formula  case  theory  remark  result
P adatom on a freestanding 2H-WS<sub>2</sub> monolayer  -  rev-vdW-DF2  the same atoms are lower as another defect; such values missed their lab check  transition level above valence band (+1/0) 0.13 eV; transition level below conduction band (+1/0) 1.74 eV; transition level relative to the vacuum level (+1/0) -5.80 eV; transition level above valence band (0/-1) 1.53 eV; transition level below conduction band (0/-1) 0.34 eV; transition level relative to the vacuum level (0/-1) -4.40 eV
O-site Cl in amorphous In-Ga mixed oxide ([In]:[Ga] = 2:1)  at an O site with original bond lengths of 1.85 and 1.87 Å (Ga–O) and 2.30 Å (In–O)  DD-PBE0  a learned potential made the glass; not checked against measurements; one site in one model; may include the glass's own relaxation; includes a lasting rearrangement of the glass  transition level below conduction band (+1/-1) -0.45 eV